Calculated properties

When unstrained MgSe (zincblende, F-43m) is measured, the band gap is 4.0 eV.
Q: What does r2SCAN give for magnesium selenide (MgSe) (R3m) (uniaxially strained by +1.6% along [1-100], zero transverse strain)?
A: The calculated band gap is 3.24 eV.

Q: What does r2SCAN give for TaIrSi (F-43m)?
A: The formation energy is -0.83 eV/atom.

Task: estimate the PBEsol result for V2NAs (P6_3/mmc).
Answer: volume 11.4 Å³/atom

Task: estimate the Tersoff (force field) result for ZnO (P63mc) (+0.5% biaxial strain in the (11-20) plane).
Answer: volume 11.9 Å³/atom

Q: What does r2SCAN+D4 give for SrLuAuS3 (Cmcm) (remark: doubtful: it includes the strain energy of another functional's geometry)?
A: The formation energy is -1.80 eV/atom.

Q: What does GW (G0W0@r2SCAN) give for CaTl2I4 (C2/m) (uniaxially strained by -3.6% along [010], zero transverse strain)?
A: The calculated band gap is 3.74 eV.

Task: estimate the r2SCAN+rVV10+SOC result for Ta3Si4 (I4/mmm).
Answer: formation energy -0.36 eV/atom

Task: estimate the PET-OMat-S (machine-learned potential) result for CsYTe2 (R3m).
Answer: bulk modulus 26 GPa

Q: What does rVV10 give for Se4O9 (R-3) ((0001) biaxial strain, ε = -2%)?
A: The volume is 12.6 Å³/atom.

Task: estimate the PET-OMat-S (machine-learned potential) result for Y2PdGe (Amm2).
Answer: bulk modulus 79 GPa

Q: What does r2SCAN give for Rb2TeS2 (Cmc2_1) ((001) biaxial strain, ε = +3%)?
A: The static dielectric constant is 8.8.

Q: What does HSE06 give for fluorite-type platinum dialuminide (Fm-3m) (ε_[001] = -2.4%, uniaxial) (remark: without LO-TO splitting)?
A: The highest zone-center phonon is 320 cm-1.

Task: estimate the r2SCAN result for Ba2LaZrO6 (C2/m) (at p = 4 GPa).
Answer: lattice constant a 10.55 Å, lattice constant b 6.083 Å, lattice constant c 6.195 Å, density 6.132 g/cm³, mean distance to the nearest neighbour 2.221 Å and shortest distance from Zr to its first shell of neighbours 2.084 Å

Q: What does r2SCAN+SOC give for Ta2NbAu (P4/mmm)?
A: The volume is 17.7 Å³/atom.

Q: What does LDA give for HfPtAu2 (P4/mmm)?
A: The density of states within about 0.2 eV of the Fermi level is 0.971 states/eV per atom and the mean Fermi velocity is 2.987 10⁵ m/s.

Task: estimate the LDA result for Cu2AuSbSe4 (I-42m) (remark: doubtful: it includes the strain energy of another functional's geometry).
Answer: formation energy -0.05 eV/atom